Computed values

According to r²SCAN, TaCrC (R-3m, No. 166) has an atomic volume of 12 Å³ per atom.